formula  symmetry  case  method  Λ_median of heat-carrying phonons [nm]  median group velocity v_g of the heat carriers [km s⁻¹]  median τ_ph (heat carriers) [ps]
ordered CdSnSb1.5As0.5  C2, no. 5  at a temperature of 300 K  r²SCAN+rVV10  160  1.9  79
Zr3N4  Fd-3m  at 600 K  r2SCAN  28  3.9  8.2
Ca2Ta2O7 (calcium pyrotantalate)  Fd-3m, no. 227  at a temperature of 300 K  r2SCAN  12  3.0  4.3
BaMoO3(SeO3)  P2_1/c, no. 14  at a temperature of 300 K  r2SCAN  6.8  1.9  3.6
MnThSe3  Cmcm  at 300 K  r2SCAN  11  2.0  4.8
Gd2WO6  P2/c, no. 13  at a temperature of 300 K  r2SCAN  42  2.6  14
Gd4Ga2O9  P2_1/c, no. 14  at a temperature of 300 K  r2SCAN  54  2.6  20
MnGa2WO8  Cmmm, no. 65  at a temperature of 300 K  r²SCAN+U  16  3.4  4.1
MgZrO3 (magnesium zirconium trioxide)  R-3, no. 148  at a temperature of 300 K  r2SCAN  57  3.9  13
Ag2AlBO4  I-4, no. 82  at a temperature of 600 K  r2SCAN  0.92  2.3  0.45
Gd4GeO8  Pnma  at 600 K  r2SCAN  6.5  2.1  3.0
Mn2GeO4  Pnma  at 600 K  r²SCAN+U  10  3.0  2.8